Simulation summary

the gas-phase ion-pair formation e⁻ + ZrEtCl → ZrCl⁺ + C2H5⁻ + e⁻ was studied in ωB97M-V//ωB97X-D3(BJ) (remark: not checked against measurements; a ground state's spin is unsure), where its thermochemical onset at 0 K equals 9.73 eV.
Within r2SCAN ΔSCF on r2SCAN+rVV10 geometries, a surface Cu atom (bonded to 9 Cu, and to Cl and Mo of the adsorbate; 0.1 Å above the adsorbate-free surface's top heavy atom; one of 2 alike) beside intact adsorbed MoCl5 on clean Cu(111) (surface concentration Γ = 1.14 nm⁻²) (remark: its lab check passed, but had no case like this) is found to have a Cu 2p3/2 initial-state shift vs. the substrate line of -0.07 eV.
Within rev-vdW-DF2, atomic O adsorbed on Si-terminated tetragonal WSi2(112) (remark: this method missed its lab check; the surface itself rearranges) is found to have an energy of formation from H2O(g) and H2(g) of -0.95 eV.
Within PBE0-D3(BJ)/SMD//B3LYP-D4, Si–H bond cleavage in SiHF2-H by F⁻ in aqueous solution (extra explicit waters: 3, etchant: 1 M, mechanism: associative) (remark: this method missed its lab check; no saddle was found, so a constrained structure stands in for it) is found to have a relative Gibbs energy of TS1 (Si-F formation, 25 °C, separated reactants taken as zero) of 30.5 kJ mol⁻¹.
Within DFT-PBEsol, cubic TaN in Fm-3m, cubic (under uniaxial tension along [100], all other stress components relaxed) (remark: the same calculation in r2SCAN missed its lab check; in r2SCAN the structure is unstable, or nearly so, even before it's strained; earlier instabilities weren't tested) is found to have a tensile σ_ideal (first true-stress peak) of 29.1 GPa.
cubic CoSi2 in Fm-3m, cubic (C1 (fluorite) structure, hydrostatic pressure held at 4 GPa, pulled along [111] with the remaining stresses relaxed to that hydrostatic state, stress and strain zeroed after pressurization) was studied in RPBE, where its true stress at 10% tensile strain equals 11.2 GPa, its true stress at 12.5% tensile strain equals 15.5 GPa, its true stress at 15% tensile strain equals 19.8 GPa, its true stress at 17.5% tensile strain equals 23.7 GPa, its true stress at 20% tensile strain equals 26.9 GPa and its true stress at 22.5% tensile strain equals 29.4 GPa.
Within DFT-PBEsol, the band of the Si-O stretch of OH bonded to Si (mixed with the motion of the slab's own bonds; 3 modes per cell) at the reacting site before the step O-H* + SiH3(NiPr2) → O-SiH3* + HNiPr2 on amorphous SiO2 with 4.1 OH per nm² (1.5 nm² cell) (remark: one small patch, and a learned potential made the glass) is found to have a mean length of the bonds involved in the stretch of 1.628 Å.
Interstitial W in wurtzite GaN in P6_3mc, hexagonal (most stable geometry for each charge state) was studied in DFT-r2SCAN (remark: not checked against measurements), where its Ω_rel for q = +2 with E_F at the valence-band maximum equals 23.6 Å³, its V_rel (q = +2, E_F = CBM) equals 35.0 Å³, its dE_f/dε_∥ ((001) biaxial strain, tension positive, charge state +2, E_F = E_VBM) equals -315 meV/%, its rate of change of the formation energy with uniaxial-stress tensile strain along [100], q = +2, Fermi energy at the valence band edge, lowest value over orientations equals -135 meV/% and its strain coefficient of the formation energy (tension positive) for uniaxial loading along [100] with free lateral relaxation, most positive over orientations, charge +2, Fermi level at E_V equals -92 meV/%.